crystal  symmetry  system  functional  remark  surface energy [J/m²]
tetragonal ordered InP0.5As0.5  No. 123  (110) surface plane, 8.3 Å thin film  r2SCAN  -  0.46
monoclinic Ag5Ga4Zn2  No. 12  (100) surface plane, 9.2 Å thin film  HSE06  doubtful: it includes the strain energy of another functional's geometry  0.99
hexagonal AsBeLi  No. 186  (11-20) surface plane, 3.8 Å thin film  r2SCAN  -  0.75
monoclinic FH4Na5  No. 12  (110) surface plane, 9.5 Å thin film  LDA  doubtful: it includes the strain energy of another functional's geometry  0.65
tetragonal Ir8V  No. 139  (100) surface plane, 8.1 Å thin film  PBEsol  -  3.44
monoclinic Ge4Ti3Zr2  No. 14  (010) surface plane, 13.8 Å thin film  LDA  doubtful: it includes the strain energy of another functional's geometry  2.40
tetragonal As2BaFeRh  No. 119  (100) surface plane, 4.0 Å thin film  r2SCAN+rVV10  -  1.01
VCr  Imma  (110) surface, 9.4 Å film  r2SCAN  -  3.39
tetragonal NbO4Ru  No. 109  (110) surface plane, 9.6 Å thin film  SOGGA  doubtful: it includes the strain energy of another functional's geometry  1.36
tetragonal AlSb  No. 136  (101) surface plane, 11.3 Å thin film  r2SCAN  -  0.58
HfCo2P2  P-3m1  (10-11) surface, 13.9 Å film  rMS-RPBEl  doubtful: it includes the strain energy of another functional's geometry  1.49
TiTaMo2  Cmcm  (110) surface, 10.3 Å film  EAM (force field)  -  2.60
orthorhombic Pb2S3Sn  No. 59  (010) surface plane, 18.6 Å thin film  PBEsol  -  0.39
orthorhombic CsKSnZn  No. 40  (010) surface plane, 12.3 Å thin film  r2SCAN  -  0.41
tetragonal BaBi2Mg2  No. 139  (101) surface plane, 8.8 Å thin film  HISS  doubtful: it includes the strain energy of another functional's geometry  0.47
monoclinic CaHfLa2O6  No. 14  (010) surface plane, 6.0 Å thin film  r2SCAN  -  1.13
cubic AlPdTiZn  No. 216  (110) surface plane, 10.9 Å thin film  r2SCAN+SOC  -  1.41
tetragonal ordered MgS0.2Te0.8  No. 119  (100) surface plane, 9.0 Å thin film  HSE06  doubtful: the cells may differ in a second way, such as a distortion that only some of them made, so their differences needn't come from the stated change  0.35
rhombohedral CaSSeY  No. 160  (11-20) surface plane, 4.0 Å thin film  r2SCAN+rVV10  -  1.09
orthorhombic BCMo2  No. 63  (001) surface plane, 9.1 Å thin film  HSE06  doubtful: it includes the strain energy of another functional's geometry  3.20
MnRuCoGa  F-43m  (110) surface, 4.1 Å film  r2SCAN  -  1.85
BaCaZn  P4/nmm  (110) surface, 10.9 Å film  r2SCAN+SOC  doubtful: it includes the strain energy of another functional's geometry  0.46
rhombohedral BaLi2Mg2Si2  No. 166  (10-10) surface plane, 6.5 Å thin film  PBEsol  -  1.00
Cs2CuMnCl6  I4/mmm  (100) surface, 7.2 Å film  r2SCAN+rVV10  doubtful: it includes the strain energy of another functional's geometry  0.29